r²SCAN predicts that FePt2Cu (R-3m) has a field gradient Vzz (Fe) of -0.95 ×10²¹ V/m², a field gradient Vzz (Pt) of 8.28 ×10²¹ V/m² and a field gradient's asymmetry (Pt) of 0.00. r²SCAN predicts that YAu2Zn6 (P4/mmm) has a field gradient Vzz (Au) of -16.4 ×10²¹ V/m², a field gradient's asymmetry (Au) of 0.00, a quadrupole coupling size (Au) of 216 MHz and a highest NQR line (Au) of 108 MHz. r²SCAN gives BaSrCa2Cu (P4/mmm) a field gradient Vzz (Ba) of -1.21 ×10²¹ V/m², a field gradient's asymmetry (Ba) of 0.00, a quadrupole coupling size (Ba) of 6.92 MHz, a highest NQR line (Ba) of 3.46 MHz, a field gradient Vzz (Sr) of -8.00 ×10²¹ V/m² and a field gradient's asymmetry (Sr) of 0.00. r²SCAN gives SrPtZn (P4/nmm, no. 129) a field gradient Vzz (Pt) of -6.87 ×10²¹ V/m² and a field gradient's asymmetry (Pt) of 0.00. r²SCAN predicts that Sc2IrSn (P4/mmm) has a field gradient Vzz (Ir) of 3.16 ×10²¹ V/m² and a field gradient's asymmetry (Ir) of 0.00. r²SCAN predicts that Sr2Ca6P (Fm-3m, no. 225) has a field gradient Vzz (Sr) of 0.00 ×10²¹ V/m², a field gradient Vzz (Ca) of -2.79 ×10²¹ V/m², a field gradient's asymmetry (Ca) of 0.00, a quadrupole coupling size (Ca) of 2.75 MHz, a highest NQR line (Ca) of 0.589 MHz and a field gradient Vzz (P) of 0.00 ×10²¹ V/m². r²SCAN predicts that MnPtAu2 (P4/mmm, no. 123) has a field gradient Vzz (Pt) of -6.27 ×10²¹ V/m² and a field gradient's asymmetry (Pt) of 0.20. r2SCAN+rVV10 predicts that NaAuPo (Pnma, no. 62) has a field gradient Vzz (Au) of -35.1 ×10²¹ V/m² and a field gradient's asymmetry (Au) of 0.46.